According to rev-vdW-DF2, the band of the antisymmetric Si-O stretch of OH bonded to Si (mixed with the bend of OH bonded to Si; Si-O stretch of OH bonded to Si; one mode per cell) on amorphous SiO2 with 4.1 OH per nm² (1.5 nm² cell) (remark: one small patch, and a learned potential made the glass) has a mean bond distance of the stretching bonds of 1.616 angstrom.